DFT results

## Li4H16As3PC4O12 (P1)
rVV10 results
remark: doubtful: the cell isn't fully relaxed
formation energy: -1.06 eV per atom

## Mo2Nb2S10W (Cm, monoclinic)
PET-MAD-S 1.6 (machine-learned potential) results
remark: doubtful: it includes the strain energy of another functional's geometry
formation energy: -1.09 eV per atom

## BrCaO (C2/m, monoclinic)
DFT-PBEsol results
remark: doubtful: it includes the strain energy of another functional's geometry
formation energy: -2.13 eV per atom

## LaNiRhSi2 (I-4m2, tetragonal)
MACE-MPA-0 (machine-learned potential) results
formation energy: -0.90 eV per atom

## PtAuGa2 (Pmc21)
r2SCAN+SOC results
remark: doubtful: it includes the strain energy of another functional's geometry
formation energy: -0.47 eV per atom

## AlMg3Y3Zn2 (P-62m, hexagonal)
r2SCAN+SOC results
remark: doubtful: it includes the strain energy of another functional's geometry
formation energy: -0.31 eV per atom

## Ti2TaSi6 (C222)
hybrid DFT (HSE06) results
remark: doubtful: it includes the strain energy of another functional's geometry
formation energy: -0.58 eV per atom

## Co5CuNi (R3m, rhombohedral)
r2SCAN+rVV10 results
remark: doubtful: it includes the strain energy of another functional's geometry
formation energy: 0.03 eV per atom

## Ti4AuAsN2 (P-6m2)
DFT (r2SCAN) results
formation energy: -1.32 eV per atom

## AlMgZr (P-62m, hexagonal)
PET-OMat-S (machine-learned potential) results
formation energy: -0.22 eV per atom

## O8Ti3V (C222, orthorhombic)
AM05 results
remark: doubtful: it includes the strain energy of another functional's geometry
formation energy: -3.00 eV per atom

## Al2MoTi3 (P-3m1, trigonal)
DFT (r2SCAN) results
formation energy: -0.43 eV per atom

## Pd3Te2 (R32)
r2SCAN+rVV10 results
formation energy: -0.39 eV per atom

## CdPbO3 (R-3)
DFT (r2SCAN) results
formation energy: -1.13 eV per atom

## Ag2GeHgSe4 (I-42m, tetragonal)
DFT-PBEsol results
formation energy: -0.17 eV per atom

## Co2Sc2Si (Immm, orthorhombic)
DFT (LDA) results
remark: doubtful: it includes the strain energy of another functional's geometry
formation energy: -0.63 eV per atom